When perovskite (SrTiO3)_4 containing 1 substitutional Ba at Sr positions (film orientation: (001), biaxial strain: +2%, SG: Pm) is calculated with PBEsol (remark: not checked against measurements; functionals give different space groups; for one orientation of the dopants), the ΔE_strain relative to the unstrained structure is 27.8 meV per formula unit and the avg. in-plane stress (tensile +, compressive −) is 3.7 GPa.
We ran PBEsol on perovskite (SrTiO3)_4 containing 3 substitutional Ba at Sr positions (lowest arrangement found, (001) film at +3% biaxial strain, space group Pmm2) (remark: not checked against measurements; for one orientation of the dopants) and found that its ΔE_strain relative to the unstrained structure is 46.7 meV per formula unit and its avg. in-plane stress (tensile +, compressive −) is 4.0 GPa.
When rutile TiO2 with 1 Mg_Ti and 1 V_O per 8-f.u. cell (most stable candidate in the search, (110) layer of P1 symmetry locked in plane to the MoO2 lattice) is calculated with r2SCAN+rVV10 (remark: not checked against measurements; for one orientation of the dopants), the ΔE_strain relative to the unstrained structure is 201.8 meV per formula unit, the avg. in-plane stress (tensile +, compressive −) is -6.4 GPa, the in-plane misfit strain from the basal lattice constant (tensile positive) is 5.43 % and the in-plane epitaxial strain applied through c (positive for tension) is -6.75 %.
When perovskite SrTiO3 with 1 La for Sr and 1 Al for Ti in 4 formula units (lowest arrangement found, (001) film at +1% biaxial strain, space group P1) is calculated with LDA (remark: not checked against measurements; for one orientation of the dopants), the ΔE_strain relative to the unstrained structure is 20.2 meV per formula unit and the avg. in-plane stress (tensile +, compressive −) is 3.8 GPa.
We ran r2SCAN+rVV10 on LaLuO3 with the perovskite structure (epitaxial (001) film, in-plane biaxial strain of 0%, orthorhombic Pnma) (remark: not checked against measurements) and found that its ΔE_strain relative to the unstrained structure is -0.1 meV per formula unit and its avg. in-plane stress (tensile +, compressive −) is 0.0 GPa.
When rutile TiO2 ((101) film at 50% of the full misfit strain on IrO2, space group P21/c) is calculated with LDA (remark: not checked against measurements), the ΔE_strain relative to the unstrained structure is 2.0 meV per formula unit, the avg. in-plane stress (tensile +, compressive −) is -1.6 GPa, the in-plane misfit strain from the basal lattice constant (tensile positive) is -1.23 % and the in-plane epitaxial strain applied through c (positive for tension) is 3.78 %.
We ran r2SCAN+rVV10 on the Ruddlesden-Popper phase Sr3Hf2O7 ((001) film at 0% biaxial strain, space group Cmc21) (remark: not checked against measurements) and found that its ΔE_strain relative to the unstrained structure is 0.4 meV per formula unit and its avg. in-plane stress (tensile +, compressive −) is 0.0 GPa.
We ran LDA on rutile TiO2 with 2 Al for Ti and 1 O vacancy in 8 formula units (lowest arrangement found, (101) film at -2% biaxial strain, space group P1) (remark: not checked against measurements) and found that its ΔE_strain relative to the unstrained structure is 26.3 meV per formula unit and its avg. in-plane stress (tensile +, compressive −) is -7.4 GPa.
When Al/F co-substituted rutile TiO2 (1 Ti-site Al and 1 O-site F per 8 f.u.) (epitaxial (110) film at a biaxial strain of -2%, most stable of the arrangements tested, Cm phase) is calculated with LDA (remark: not checked against measurements), the ΔE_strain relative to the unstrained structure is 46.5 meV per formula unit and the avg. in-plane stress (tensile +, compressive −) is -12.8 GPa.
We ran LDA on LaScO3 with the perovskite structure (epitaxial (001) film, in-plane biaxial strain of 0%, orthorhombic Pnma) (remark: not checked against measurements) and found that its ΔE_strain relative to the unstrained structure is 0.3 meV per formula unit and its avg. in-plane stress (tensile +, compressive −) is 0.2 GPa.
When BaTiO3 with the perovskite structure ((110) film clamped to the lattice of SrRuO3, space group Amm2) is calculated with r2SCAN+rVV10 (remark: not checked against measurements), the ΔE_strain relative to the unstrained structure is 67.9 meV per formula unit, the avg. in-plane stress (tensile +, compressive −) is -8.1 GPa and the epitaxial strain (biaxial, positive if tensile) is -2.40 %.
When TiO2 (anatase, 8 f.u. cell, 1 Zr in place of Ti) ((001) epilayer with +2% biaxial strain, sp. gr. P2) is calculated with PBEsol (remark: not checked against measurements), the ΔE_strain relative to the unstrained structure is 22.4 meV per formula unit and the avg. in-plane stress (tensile +, compressive −) is 4.9 GPa.
When the Ruddlesden-Popper phase Sr2TiO4 ((001) film at -3% biaxial strain, space group Cmce) is calculated with r2SCAN+rVV10 (remark: not checked against measurements), the ΔE_strain relative to the unstrained structure is 168.1 meV per formula unit and the avg. in-plane stress (tensile +, compressive −) is -9.1 GPa.
When MgO in the rock-salt structure with Be occupying 1 of the 16 Mg sites in the cell (epitaxial (111) film fully strained on VN, monoclinic Cm phase) is calculated with LDA (remark: not checked against measurements), the ΔE_strain relative to the unstrained structure is 24.8 meV per formula unit, the avg. in-plane stress (tensile +, compressive −) is -10.3 GPa and the epitaxial strain (biaxial, positive if tensile) is -2.45 %.
When rutile TiO2 with 2 Al_Ti and 1 V_O per 16-f.u. cell (lowest arrangement found, (001) film at +1% biaxial strain, space group Fmm2) is calculated with LDA (remark: not checked against measurements; the rutile cell can't hold a distortion that may lower it), the ΔE_strain relative to the unstrained structure is 6.5 meV per formula unit and the avg. in-plane stress (tensile +, compressive −) is 3.3 GPa.
When rock-salt MgO ((001) film at 0% biaxial strain, space group Fm-3m) is calculated with r2SCAN+rVV10 (remark: not checked against measurements), the ΔE_strain relative to the unstrained structure is 0.2 meV per formula unit and the avg. in-plane stress (tensile +, compressive −) is 0.0 GPa.